Calculated properties

According to r²SCAN+rVV10 with HSE06 band edges, N(i) in Al4Sb3As [P-43m, No. 215] (an ordered alloy) (remark: a lower state may be missing) has a highest stable charge of 1 e and a lowest stable charge of -3 e. At the r2SCAN meta-GGA level, a Ga atom (bonded to 5 O; 2.52 Å from the defect) at an O vacancy (charge +2; the missing O was bonded to 2 Ga and 1 Zn; nearest metals Zn at 2.4 Å, Ga at 2.5 Å, Ga at 2.8 Å, Ga at 2.9 Å and Zn at 3.3 Å) in Ga-Zn-O in the amorphous phase (Ga:Zn at. ratio 2:1) (remark: not checked against measurements; a learned potential made the glass; without the cell's charged background, about 0.2 eV higher per unit of positive charge; with the core hole its sign may differ) shows an initial-state Ga 1s binding-energy shift (relative to its element's mean in the defect-free film) of 0.38 eV and an initial-state Ga 1s binding-energy shift (relative to the same atom without the defect) of 0.34 eV. According to PBEsol ΔSCF on r²SCAN geometries, an O atom (bonded to 1 Ta at 1.99 Å and 2 Hf at 2.11 to 2.34 Å; 2.6 Å from the defect's centre; 1.9 Å into the amorphous HfO2 from the electrode's outer plane) at O on N's site (0.9 Å outside the electrode's outer plane) in a stack of amorphous HfO2 film with TaN(001) top and bottom electrodes and 4.8 × 10¹⁴ cm⁻² of extra oxygen (remark: atoms' shifts narrowly missed their lab check; one small model of the interface; the stack has a lower, rebuilt form; the oxide's binding energies are probably too high) has a core-level O 1s binding energy (from the Fermi level, calibrated to one measured line) of 530.30 eV. According to PBEsol on r²SCAN geometries, an excess Ti atom in non-crystalline Al3O3N (charge +1, Fermi level at mid-gap, mean over cells' lowest sites) (remark: not checked against measurements; a learned potential made the glass; charge or spin leaves the guest in some cells) has a solution energy (against bulk Ti) of 0.91 eV and a solution energy (against a free Ti atom) of -4.92 eV. At the r2SCAN meta-GGA level, an In atom (bonded to 5 O and 1 H; to 6 O without the defect; 2.07 Å from the defect) at an O vacancy holding one H (charge -1; as H on metal; the missing O was bonded to 2 In and 2 Zn; nearest metals Zn at 1.9 Å, In at 1.9 Å, Zn at 2.1 Å, In at 2.4 Å and Zn at 2.7 Å) in In-Zn-O in the amorphous phase (In:Zn at. ratio 1:3) (remark: such values missed their lab check, which had only other elements; a learned potential made the glass; it may ionize in a larger cell; metals trap two of the electrons, and in HSE06 such forms are almost never as stable as charge +1) shows a quadrupole coupling C_Q of ¹¹⁵In of 151 MHz and a field-gradient asymmetry η of 0.78. At the optB86b-vdW level, two α-In2Se3-type In2S3 layers, the upper one fourfold side up and the lower one fourfold side down, sliding from AbBcA BaCcB to AbBcA CbAaC stacking (at +2% biaxial strain, sites lettered from the bottom, anions in capitals) (remark: the same calculation in r2SCAN+rVV10 missed its lab check) shows a width of a shear domain wall (Frenkel-Kontorova model) of 2.96 nm. According to HSE06 on r²SCAN geometries, C on P's site at the In core of the 90° Shockley partial in InP [F-43m] (Burgers vector 1/6⟨112⟩, line along ⟨110⟩, glide plane (111), core structure: glide set, with the double-period reconstruction, one defect per 16.7 Å of line) (remark: not checked against measurements; includes the potential of a charged line, which depends on the cell) has a transition level above the bulk valence band (+1/-1, at the core) of 1.23 eV. According to r²SCAN on r²SCAN+rVV10 geometries, a t-HfO2 (001) slab in vacuum (P42/nmc, 6 cation layers) (indexed on a 3.6 × 3.6 × 5.2 Å cell, with 4 H2O taken up on each face per 25 Å² cell) (remark: not checked against measurements; it may have no barrier to the lower form; only metastable) has an energy relative to the bulk monoclinic (P21/c) phase and free H2O at 0 K of -58.4 meV per cation. At the ωB97X-D3(BJ) level, the product complex of the gas-phase protolysis Rh(cod)Cp + PH3 → Rh(PH2)(cod) + CpH (singlet; cod: 1,5-cyclooctadiene) shows a H-C distance (bond that the reaction forms) of 1.10 Å and a H-C Mayer bond order (bond that the reaction forms) of 0.95. According to rev-vdW-DF2, AlH(CH3)2 adsorbed on Al-terminated RuAl(100) precovered with 5.6 Cl per nm² (1.07 nm² cell) (remark: the search may have missed a lower arrangement of the layer) has a net Bader charge on the adsorbate of -0.19 e, a work function change on adsorption of -0.57 eV and a highest harmonic wavenumber of the adsorbate of 3014 cm-1. At the HSE06 hybrid DFT level, Ni(Nb) in B-niobium pentoxide (remark: a further charge may be stable; this method missed its lab check) shows a highest stable charge of 3 e and a lowest stable charge of -3 e. According to a mean-field microkinetic model on rev-vdW-DF2 (worse than guessing on published processes), thermal ALD of Cu on Cu(111) from Cu(dmap)2, then CH3CH(CH3)OH (doses: 10 Pa for 2 s then 100 Pa for 10 s, with 5 s purges, dmap: 1-dimethylamino-2-propoxide) (remark: this model missed its lab check; deposition by the precursor itself is probably false at low temperatures; the precursor already loosens a ligand as it lands; the model has no sink for the precursor's carbon, so any that stays limits growth; unlimited, CVD-like growth from an endless supply of gas) has a net Cu growth per cycle (100 °C) of 1000 atoms/nm², a net Cu growth per cycle (200 °C) of 14000 atoms/nm², a net Cu growth per cycle (300 °C) of 130000 atoms/nm² and a net Cu growth per cycle (400 °C) of 120000 atoms/nm². At the HSE06 hybrid DFT level, the Si(N)–Hf(Si) center in β-silicon nitride (charge -2, spin 1/2, on the N site with 3 Si at a mean 1.74 Å, about C1 symmetry, nucleus: N with 3 Si at 1.70 to 1.81 Å, 4.16 Å from the atom with the most spin) shows an isotropic ¹⁴N hyperfine coupling a of 20.4 MHz, an axial ¹⁴N hyperfine coupling b (A∥ = a + 2b) of 2.15 MHz, a quadrupole coupling eQVzz/h of ¹⁴N of -2.25 MHz, a field-gradient asymmetry η of 0.10, a net spin on the atom (in its Voronoi cell) of 0.054 electrons and a net s spin on the atom (in its PAW sphere) of 0.007 electrons. According to LDA on PBEsol geometries, a random distribution of Re on the Ta sublattice of tantalum (Ta) [Im-3m, No. 229] (12.0 per 100 lattice sites) has a density of states at the Fermi level of 0.99 states/(eV atom). According to r2SCAN meta-GGA, C on Si's site next to Sc on Si's site in 4H-SiC [P63mc] (in its lowest form at each charge) (remark: not checked against measurements) has a relaxation volume (charge -1, Fermi level at the valence band top) of -0.2 Å³, a relaxation volume (charge -1, Fermi level at the conduction band bottom) of -0.5 Å³, a slope of the formation energy with tensile biaxial strain in the (001) plane (charge -1, Fermi level at the valence band top) of -25 meV/%, a slope of the formation energy with tensile strain under uniaxial stress along [100] (charge -1, Fermi level at the valence band top, minimum over orientations) of -44 meV/% and a slope of the formation energy with tensile strain under uniaxial stress along [100] (charge -1, Fermi level at the valence band top, maximum over orientations) of 14 meV/%. According to r²SCAN + T-matrix, Zn(Ga) in alpha-gallium oxide [R-3c, No. 167] (charge +1, 2 unpaired electrons) (remark: not checked against measurements; the defect's scattering is probably a little low; a charged defect's resonance can depend on the cell's size; leaves out scattering by the defect's spin or reorientation; the change in the bonds probably reaches beyond the atoms calculated; sensitive to a small gap between the defect's levels) has a lowest resonant phonon-scattering frequency (sharp or broad, from the scattering phase shifts) of 4.2 THz.